HSE06 gives an O atom (bonded to 2 Al at 1.80 to 1.93 Å and 1 In at 2.20 Å; 0.2 Å into the amorphous Al2O3 from the interface) in a stack of amorphous Al2O3 on bixbyite In2O3(001) (remark: one small model of the interface) a net charge on O from ground-state IAO population analysis of -0.89 e.

rev-vdW-DF2 gives CH2CH_ad → CH2C_ad + H_ad on RhSi(011) (MnP-type, Si-terminated, axes b < a < c) a r(C···H) of the scissile bond in the transition structure of 1.55 angstrom, a TS imaginary mode frequency with a frozen slab (absolute value) of 873 cm⁻¹, a q_ads(TS), net Bader charge of -0.76 e and a ΔE_ZPE‡ for the forward reaction of -0.16 eV.

r²SCAN-D4//ωB97X-D3(BJ) gives the dissociative (e,2e) ionization of gas-phase C2H5I to CH3⁺ and neutral CH2I (parent molecule: iodoethane) a 0 K thermochemical threshold energy of 13.59 eV.

rev-vdW-DF2 gives Co(CH3)Cl(ads) → CoCl(ads) + CH3(ads) on mixed-terminated (Al/Co) CoAl(110) (remark: this method puts whole depositions too far uphill; the program warned about an electronic state) a reaction energy relative to isolated adsorbed species, without coadsorbate interactions of -0.50 eV.

PBEsol + Boltzmann transport with a constant mean free path gives α-Ta5Si3 [I4/mcm] (r2SCAN structure) (remark: the same calculation in r2SCAN missed its lab check) an initial slope dρ_H/dB of the ordinary Hall resistivity for B ∥ a at 295 K (negative if electron-like) of -4.36 ×10⁻¹⁰ m³/C, a low-field ordinary R_H (295 K, H ∥ c) of -5.03 ×10⁻¹⁰ m³/C and an orientationally averaged weak-field ordinary Hall coefficient at 295 K of -4.58 ×10⁻¹⁰ m³/C.

B2GP-PLYP-D3(BJ)//ωB97X-D3(BJ) gives the gas-phase dissociative electron attachment e⁻ + dmp → (CH3)2NCH2CHCH2 + H⁻ (parent molecule: 3-dimethylaminopropyl radical) (remark: not checked against measurements) a 0 K thermochemical threshold energy of 0.86 eV.

harmonic transition-state theory on RPBE//rev-vdW-DF2 gives the reaction SiI3N(C(CH3)(NCH(CH3)2))(CH(CH3)2)* → iPr-amd* + SiI3* on Ni/Si-terminated NiSi(111) (iPr-amd: N,N'-diisopropylacetamidinate) (remark: only an estimate, as no saddle converged) a log₁₀(k_−1/s⁻¹), reverse step, per site with θ = 1 for each reacting adsorbate, T = 300 °C of -7.6 and a log10 of the reactive sticking probability at 300 °C of -21.2.

optB88-vdW//rev-vdW-DF2 predicts that the elementary step CCHCHCHCHC* → 2CHCHC* on the Ru(10-15) surface (remark: the same calculation in rev-vdW-DF2 missed its lab check) has an activation energy from the adsorbed reactant of 0.74 eV.

HSE06 gives the Cr_W-V_Se defect pair in a free-standing 2H-WSe2 monolayer a maximum stable charge state of 0.00 e and a minimum stable charge state of -1 e.

r²SCAN+rVV10 on rescaled rev-vdW-DF2 geometries gives a single Ni-for-Si substitution 4.4 Å under the mixed Co–Si termination of CoSi(100) (remark: the same calculation in rev-vdW-DF2 missed its lab check on pure metals; the slab may have a lower magnetic state; the clean slab may be magnetic) a Ni-for-Si replacement energy (reference states: ferromagnetic solid for Ni, elemental solid for Si) of 1.79 eV.

rev-vdW-DF2 predicts that the band of the rock of CH3 bonded to Si (mixed with the rock of NH2 bonded to Al; the 2nd highest in wavenumber of 3 such; 2 modes per cell) at the reacting site after the step N-H* + SiMe3(NMe2) → N-SiMe3* + HNMe2 on AlN(10-10), with one NH2 on each top Al and one H on each top N (0.9 nm² cell) (remark: the product may have lower forms) has an intensity-weighted harmonic frequency ΣI_iω_i/ΣI_i of 740 cm⁻¹.

HSE06 ΔSCF on r²SCAN geometries gives a Zn atom (with a share of the trapped electrons; neighbours O at 2.02, 2.04 and 2.19 Å; nearest metal Ga at 2.64 Å; 1.73 Å from the defect) at an O vacancy (charge 0; the missing O was bonded to 1 In, 2 Ga and 1 Zn; nearest metals Ga at 1.5 Å, Zn at 1.7 Å, Ga at 2.4 Å, In at 2.5 Å and In at 3.5 Å) in amorphous InGaZnO4 (cooled at 270 K/ps) (remark: not checked against measurements; a learned potential made the glass) a Zn 2p XPS binding energy shift vs. the mean over Zn atoms in the defect-free film of 0.01 eV.